DFT results

- intermetallic Fe₃Cu in Cmcm, orthorhombic: PET-OMat-S (machine-learned potential) polycrystalline transverse sound velocity 1.990 km s⁻¹, elastic Debye temperature θD 295.5 K
- beryllium cadmium mercury selenide (BeCdHgSe₃) in Cm, monoclinic: r2SCAN polycrystalline transverse sound velocity 1.868 km s⁻¹, elastic Debye temperature θD 214.5 K